Calculated properties

At the r2SCAN level, a Ga atom (with a share of the trapped electrons; neighbours O at 1.88, 1.89 and 1.95 Å; nearest metal Ga at 2.41 Å; 2.83 Å from the defect) at interstitial H (charge -1; as a hydroxyl; nearest metals Ga at 2.4 Å, Ga at 2.6 Å, Ga at 2.8 Å, Ga at 2.8 Å and Ga at 2.9 Å) in Ga$_{2}$O$_{3}$ (amorphous) (remark: not checked against measurements; a learned potential made the glass; metals trap two of the electrons; without the cell's charged background, about 0.2 eV higher per unit of positive charge; with the core hole its sign may differ) shows a ΔE$_{B}$(Ga 1s, initial state) with respect to the pristine-film Ga average of 0.07 eV and a defect-induced initial-state shift in the Ga 1s binding energy of the same atom of -0.13 eV.
At the r2SCAN level, a Ga atom (neighbours O at 1.84, 1.85 and 1.93 Å; H at 1.71 Å; nearest metal Ga at 2.86 Å; 1.71 Å from the defect) at an O vacancy holding two H (charge +2; as one H on metal and a hydroxyl; the missing O was bonded to 2 Ga and 1 Zn; nearest metals Ga at 1.9 Å, Ga at 1.9 Å, Ga at 3.5 Å, Zn at 3.8 Å and Ga at 3.8 Å) in amorphous Ga-Zn mixed oxide with a molar Ga-to-Zn ratio of 1:1 (remark: not checked against measurements; a learned potential made the glass; includes a lasting rearrangement of the glass; without the cell's charged background, about 0.2 eV higher per unit of positive charge; with the core hole its sign may differ) shows a ΔE$_{B}$(Ga 1s, initial state) with respect to the pristine-film Ga average of 0.88 eV and a defect-induced initial-state shift in the Ga 1s binding energy of the same atom of 0.67 eV.